Computed values

HSE06 on r2SCAN geometries run on amorphous phase of In-Ga-Zn-O with 2:3:1 cation stoichiometry, Zn atom (bonded to 5 O and 1 H; to 5 O without the defect; 1.96 Å from the defect) at interstitial H (charge -1; as H on metal; nearest metals Zn at 1.7 Å, Zn at 2.0 Å, In at 2.4 Å, In at 2.8 Å and Ga at 3.6 Å) (remark: such values missed their lab check; a learned potential made the glass; usually not the lowest form at this charge; includes a lasting rearrangement of the glass) finished: ⁶⁷Zn C_Q = 17.7 MHz
HSE06 on r2SCAN geometries run on amorphous In-Zn oxide (In:Zn = 1:5), Zn atom (bonded to 5 O; 2.79 Å from the defect) at interstitial H (charge +1; as a hydroxyl; nearest metals Zn at 2.3 Å, Zn at 2.4 Å, Zn at 2.6 Å, Zn at 2.7 Å and Zn at 2.8 Å) (remark: such values missed their lab check; a learned potential made the glass; includes a lasting rearrangement of the glass) finished: ⁶⁷Zn C_Q = 9.0 MHz
HSE06 on r2SCAN geometries run on amorphous InGaZnO4, Zn atom (bonded to 6 O; 3.83 Å from the defect) at an O vacancy with one H 2.4 Å away (charge -1; as H on metal; the missing O was bonded to 3 In and 1 Ga; the metals nearest to the vacant site are Ga at 1.4 Å, In at 1.9 Å, In at 2.1 Å, In at 2.5 Å and Ga at 3.4 Å) (remark: such values missed their lab check; a learned potential made the glass; it may ionize in a larger cell; metals trap two of the electrons, and in HSE06 such forms are almost never as stable as charge +1) finished: ⁶⁷Zn C_Q = 16.4 MHz
LAK on r2SCAN geometries run on amorphous Ga-Zn-O with Ga:Zn = 1:5, Zn atom (bonded to 3 O and 1 H; to 4 O without the defect; 1.70 Å from the defect) at interstitial H (charge -1; as H on metal; nearest metals Zn at 1.6 Å, Zn at 1.7 Å, Zn at 2.4 Å, Zn at 2.4 Å and Zn at 3.0 Å) (remark: such values missed their lab check; a learned potential made the glass; usually not the lowest form at this charge) finished: ⁶⁷Zn C_Q = 13.6 MHz
HSE06 on r2SCAN geometries run on amorphous phase of In-Ga-Zn-O with 1:1:2 cation stoichiometry, Zn atom (bonded to 4 O; 3.39 Å from the defect) at an O vacancy (charge +2; the missing O was bonded to 1 Ga and 3 Zn; nearest metals Zn at 2.1 Å, Zn at 2.3 Å, Ga at 2.9 Å, Zn at 2.9 Å and Zn at 3.4 Å) (remark: such values missed their lab check; a learned potential made the glass) finished: ⁶⁷Zn C_Q = -11.2 MHz
r2SCAN with semicore states run on amorphous phase of In-Ga-Zn-O with 2:1:3 cation stoichiometry, Zn atom (bonded to 4 O at 1.86 to 2.09 Å), sample 3, generated by quenching, no defect introduced (remark: such values missed their lab check; a learned potential made the glass) finished: ⁶⁷Zn C_Q = -27.4 MHz
HSE06 on r2SCAN geometries run on amorphous phase of In-Ga-Zn-O with 1:1:4 cation stoichiometry, Zn atom (bonded to 4 O; 3.83 Å from the defect) at an O vacancy holding one H (charge +1; as H on metal; the missing O was bonded to 2 In and 2 Zn; nearest metals In at 1.9 Å, Zn at 2.0 Å, Zn at 2.2 Å, In at 3.0 Å and Ga at 3.0 Å) (remark: such values missed their lab check; a learned potential made the glass) finished: ⁶⁷Zn C_Q = 21.9 MHz
HSE06 on r2SCAN geometries run on amorphous phase of In-Ga-Zn-O with 2:1:2 cation stoichiometry, Zn atom (bonded to 4 O; 3.26 Å from the defect) at interstitial H (charge +1; as a hydroxyl; nearest metals Zn at 2.5 Å, In at 2.6 Å, In at 2.7 Å, Zn at 2.9 Å and In at 3.1 Å) (remark: such values missed their lab check; a learned potential made the glass) finished: ⁶⁷Zn C_Q = -26.7 MHz
LAK on r2SCAN geometries run on amorphous Ga-Zn-O with Ga:Zn = 2:1, Zn atom (bonded to 4 O at 1.93 to 2.00 Å), sample 5, generated by quenching, no defect introduced (remark: such values missed their lab check; a learned potential made the glass; the sign means little, as η is near 1) finished: ⁶⁷Zn C_Q = -8.4 MHz
HSE06 on r2SCAN geometries run on amorphous In-Zn-O with In:Zn = 1:3, Zn atom (bonded to 4 O; 3.67 Å from the defect) at interstitial H (charge -1; as a hydroxyl; nearest metals Zn at 2.3 Å, Zn at 2.4 Å, Zn at 2.5 Å, Zn at 2.5 Å and Zn at 2.5 Å) (remark: such values missed their lab check; a learned potential made the glass; it may ionize in a larger cell; metals trap two of the electrons, and in HSE06 such forms are almost never as stable as charge +1) finished: ⁶⁷Zn C_Q = 18.0 MHz
HSE06 on r2SCAN geometries run on amorphous phase of In-Ga-Zn-O with 1:3:6 cation stoichiometry, Zn atom (neighbours O at 1.91, 1.98, 2.01 and 2.04 Å; nearest metal Ga at 2.87 Å; 2.41 Å from the defect) at interstitial H (charge +1; as a hydroxyl; nearest metals Zn at 2.4 Å, Zn at 2.4 Å, Zn at 2.5 Å, In at 2.8 Å and Ga at 2.8 Å) (remark: such values missed their lab check; a learned potential made the glass; includes a lasting rearrangement of the glass) finished: ⁶⁷Zn C_Q = -22.1 MHz, asymmetry ηQ of the quadrupole coupling tensor = 0.66
r2SCAN meta-GGA run on amorphous In-Ga-Zn oxide (In:Ga:Zn = 1:2:1), Zn atom (bonded to 4 O; to 5 O without the defect; 3.24 Å from the defect) at an O vacancy (charge 0; the missing O was bonded to 1 In and 2 Ga; nearest metals Ga at 1.5 Å, Ga at 1.8 Å, In at 2.9 Å, In at 2.9 Å and Zn at 3.2 Å) (remark: such values missed their lab check; a learned potential made the glass) finished: ⁶⁷Zn C_Q = 17.0 MHz, asymmetry ηQ of the quadrupole coupling tensor = 0.62
r2SCAN meta-GGA run on amorphous In-Zn-O with In:Zn = 2:1, Zn atom (bonded to 5 O; to 4 O without the defect; 3.82 Å from the defect) at interstitial H (charge +1; as a hydroxyl; nearest metals Zn at 2.4 Å, Zn at 2.5 Å, Zn at 2.5 Å, In at 2.8 Å and Zn at 2.9 Å) (remark: such values missed their lab check; a learned potential made the glass) finished: ⁶⁷Zn C_Q = 20.7 MHz, asymmetry ηQ of the quadrupole coupling tensor = 0.53
r2SCAN with semicore states run on amorphous Ga-Zn-O with Ga:Zn = 1:2, Zn atom (bonded to 4 O at 1.99 to 2.13 Å), sample 5, generated by quenching, no defect introduced (remark: such values missed their lab check; a learned potential made the glass) finished: ⁶⁷Zn C_Q = 27.5 MHz
LAK on r2SCAN geometries run on amorphous phase of In-Ga-Zn-O with 5:1:3 cation stoichiometry, Zn atom (bonded to 4 O; 2.71 Å from the defect) at an O vacancy with one H 3.0 Å away (charge -1; as H on metal; the missing O was bonded to 1 Ga and 2 Zn; the metals nearest to the vacant site are Ga at 1.6 Å, Zn at 1.7 Å, Zn at 2.0 Å, Zn at 3.0 Å and Zn at 3.2 Å) (remark: such values missed their lab check; a learned potential made the glass; it may ionize in a larger cell; metals trap two of the electrons, and in HSE06 such forms are almost never as stable as charge +1) finished: ⁶⁷Zn C_Q = 25.0 MHz
LAK on r2SCAN geometries run on amorphous In-Zn-O with In:Zn = 1:1, Zn atom (bonded to 4 O; 3.94 Å from the defect) at an O vacancy holding two H (charge +2; as one H on metal and a hydroxyl; the missing O was bonded to 3 In; nearest metals In at 1.9 Å, In at 2.3 Å, In at 2.7 Å, Zn at 3.3 Å and Zn at 3.4 Å) (remark: such values missed their lab check; a learned potential made the glass; includes a lasting rearrangement of the glass) finished: ⁶⁷Zn C_Q = 35.9 MHz